Calculated properties

Calculations on the reaction Ru(tmm)(CO)3 → C7H5O3Ru* + H* (by C-H scission; Ru(tmm)(CO)3 = tricarbonyl(trimethylenemethane)ruthenium) at a full inhibitor layer of HCOOH (bound by HCOOH → CHO2* + ½ H2; 7.6 per nm²) on Ru (0001), bare (slab cell with a surface area of 1.57 nm²) with r2SCAN+rVV10 (remark: an unconfirmed saddle; the inhibitors move aside, over an unknown barrier) yield a length of the reacting C–H bond in the transition-state structure of 1.60 Å, a length of the reacting H–Ru bond in the transition-state structure of 2.42 Å and a length of the reacting C–Ru bond in the transition-state structure of 1.98 Å. Calculations on the reaction Hf(NMe2)4 → C8H23HfN4* + H* (by C-H scission; Hf(NMe2)4 = tetrakis(dimethylamido)hafnium) at a full inhibitor layer of hexamethyldisilazane (bound by SiMe3(NHSiMe3) → Si2C6H18N* + ½ H2; 2.0 per nm²) on W (110), bare (slab cell with a surface area of 1.48 nm²) with r2SCAN+rVV10 (remark: an unconfirmed saddle; the inhibitors move aside, over an unknown barrier) yield a length of the reacting C–H bond in the transition-state structure of 1.82 Å, a length of the reacting H–W bond in the transition-state structure of 2.21 Å and a length of the reacting C–W bond in the transition-state structure of 3.10 Å. Calculations on the reaction HfCp(NMe2)3 → C11H22HfN3* + H* (by C-H scission; HfCp(NMe2)3 = (cyclopentadienyl)tris(dimethylamido)hafnium) at a full inhibitor layer of iodoethane (bound by EtI → C2H5* + I*; 2.7 per nm²) on Cu (111), bare (slab cell with a surface area of 1.48 nm²) with r2SCAN+rVV10 (remark: an unconfirmed saddle; the inhibitors move aside, over an unknown barrier) yield a length of the reacting C–H bond in the transition-state structure of 1.83 Å, a length of the reacting H–Cu bond in the transition-state structure of 1.75 Å and a length of the reacting C–Cu bond in the transition-state structure of 2.91 Å.